Computed values

r2SCAN+U gives NiGeTeO$_6$ [P$\bar{3}$1c] a theoretical energy gap of 2.91 eV.